{"formula": "Al5Ir6Li", "sg": "Cmmm, #65", "xc": "WC", "density of states within about 0.4 eV of the Fermi level [states/eV per atom]": 0.205}